Simulation summary

* bare Au(111), ordered monolayer of the carboxylic acid C13H23F3O2 (R-COOH → RCOO* + ½ H2, R = 12,12,12-trifluorododecyl), 3.92 molecules per nm², 2 per cell: rev-vdW-DF2 (remark: this kind of calculation missed its lab check; without the herringbone reconstruction) monolayer thickness d between the uppermost atoms of the uncoated substrate and of the molecules, neglecting H 15.0 Å
* clean TiN(100) surface, ordered monolayer of the phosphonic acid C18H39O3P (R-PO(OH)2 → RPO3H* + ½ H2, R = octadecyl), 1-molecule cell, 3.74 molecules/nm²: rev-vdW-DF2 (remark: this kind of calculation missed its lab check) monolayer thickness d between the uppermost atoms of the uncoated substrate and of the molecules, neglecting H 18.4 Å